## palladium platinum boride (Pd2PtB2) [C2]
r2SCAN+rVV10 results
density of states within about 0.4 eV of the Fermi level: 0.155 states/eV per atom

## tungsten platinum germanide (WPt2Ge3) [Pmc21], neutral Pt_Ge (next to 2 Pt and 4 W), 24-atom cell
r²SCAN results
density of states within about 0.4 eV of the Fermi level: 0.355 states/eV per atom

## Pt2Se3S [P-3m1]
r2SCAN+D3(BJ) results
density of states within about 0.4 eV of the Fermi level: 0.147 states/eV per atom
energy of mixing from PtSe2 and PtS2 in the P-3m1 structure: 4.391 meV/atom

## AuCu2Sn3 intermetallic [P-3m1]
r2SCAN+SOC results
density of states within about 0.4 eV of the Fermi level: 0.308 states/eV per atom

## Ni6AuAg3InSn [P3m1]
N12 results
density of states within about 0.4 eV of the Fermi level: 0.946 states/eV per atom
energy of mixing from Ni6AuAg3In2 and Ni6AuAg3Sn2 in the P3m1 structure: -2.863 meV/atom

## antiperovskite CuCo3N
r²SCAN results
density of states within about 0.4 eV of the Fermi level: 0.533 states/eV per atom
spin polarisation near the Fermi level: -69.16 %
largest spin moment on one atom: 1.644 μB

## La3PbC [Pm-3m], neutral Pb vacancy, 40-atom cell
PBEsol results
density of states within about 0.4 eV of the Fermi level: 0.697 states/eV per atom

## Au3Al2 [Pnma], Ag substituting for Au (next to 6 Al and 4 Au), 1 in 24
HSE12s results
density of states within about 0.4 eV of the Fermi level: 0.199 states/eV per atom

## lead tin mercury telluride (PbSn2HgTe4) [P2/m], neutral Pb_Hg, 32-atom cell
r²SCAN results
density of states within about 0.4 eV of the Fermi level: 0.275 states/eV per atom

## CaLa9Y2 intermetallic [P4/mmm]
r2SCAN+SOC results
density of states within about 0.4 eV of the Fermi level: 1.469 states/eV per atom

## Ti5Ru8Al3 intermetallic [P2/m], neutral V_Ti (next to 8 Ru), 32-atom cell
r2SCAN+SOC results
density of states within about 0.4 eV of the Fermi level: 0.634 states/eV per atom

## IrSn intermetallic [P-3m1], Ta_Sn, 1 in 18
PBEsol results
density of states within about 0.4 eV of the Fermi level: 0.425 states/eV per atom

## Cu3Au-type Ir3V
mTASK results
density of states within about 0.4 eV of the Fermi level: 0.515 states/eV per atom

## MoAl5 [C2/c], Ag substituting for Al (next to 10 Al and 2 Mo), 1 in 30
HISS+SOC results
density of states within about 0.4 eV of the Fermi level: 0.142 states/eV per atom

## InAl5N4P2 [Cm], neutral O interstitial, 36-atom cell
r²SCAN results
density of states within about 0.4 eV of the Fermi level: 0.084 states/eV per atom

## Fe4AlSi3 [P4/mmm], neutral Fe vacancy, 32-atom cell
r²SCAN results
density of states within about 0.4 eV of the Fermi level: 0.454 states/eV per atom

## hafnium niobium carbide (Hf4NbC4) [I4/m]
PBEsol results
density of states within about 0.4 eV of the Fermi level: 0.385 states/eV per atom

## zirconium tantalum selenide (ZrTaSe4) [P-3m1], Br_Se (next to 3 Ta), 1 in 16
rVV10 results
density of states within about 0.4 eV of the Fermi level: 0.365 states/eV per atom

## La2Ni2Ga intermetallic [P4/mbm], Co_Ni, 1 in 12
r²SCAN results
density of states within about 0.4 eV of the Fermi level: 0.702 states/eV per atom

## Sc4AsTe3 [I4/mmm], Br_Te (site 1 of 2), 1 in 12
r2SCAN+SOC results
density of states within about 0.4 eV of the Fermi level: 0.620 states/eV per atom

## Hf2Ga5 intermetallic [P4/mbm]
OFR2 results
density of states within about 0.4 eV of the Fermi level: 0.478 states/eV per atom

## strontium platinum aluminum silicide (Sr2Pt4Al3Si) [C222]
N12 results
density of states within about 0.4 eV of the Fermi level: 0.507 states/eV per atom

## lanthanum rhodium platinum phosphide (La2Rh3PtP4) [C222]
PBEsol results
density of states within about 0.4 eV of the Fermi level: 0.513 states/eV per atom

## scandium zirconium nitride (ScZr4N) [P-1]
optPBE-vdW results
density of states within about 0.4 eV of the Fermi level: 1.000 states/eV per atom

## scandium vanadium fluoride (ScVF6) [Fm-3m], neutral Vac_F, 32-atom cell
WC results
density of states within about 0.4 eV of the Fermi level: 0.443 states/eV per atom
spin polarisation near the Fermi level: 100 %
net spin moment of the cell: 9 μB
largest spin moment on one atom: 2.221 μB

## Hf4PdGa [P4/mcc], Au substituting for Pd, 1 in 4
HSE06 results
density of states within about 0.4 eV of the Fermi level: 0.790 states/eV per atom

## indium selenide (In3Se4) [R-3m], Al_In (3-fold site), 1 in 12
r2SCAN+D3(BJ) results
density of states within about 0.4 eV of the Fermi level: 0.164 states/eV per atom

## In8P7As [Pmmm], neutral As_In (site 3 of 4), 32-atom cell
r²SCAN results
density of states within about 0.4 eV of the Fermi level: 0.402 states/eV per atom

## TaMnGa2 intermetallic [P4/mmm]
r²SCAN results
density of states within about 0.4 eV of the Fermi level: 0.438 states/eV per atom
spin polarisation near the Fermi level: -15.65 %
largest spin moment on one atom: 3.615 μB

## Ba2InGa7 intermetallic [P-4m2], neutral V_Ba, 30-atom cell
PBEsol results
density of states within about 0.4 eV of the Fermi level: 0.308 states/eV per atom

## Ti5Ru4Ga intermetallic [P4/mmm], neutral V_Ru (site 2 of 2), 40-atom cell
r²SCAN results
density of states within about 0.4 eV of the Fermi level: 0.457 states/eV per atom

## Mg2AuIn intermetallic [P4/mmm]
HSE06 results
density of states within about 0.4 eV of the Fermi level: 0.306 states/eV per atom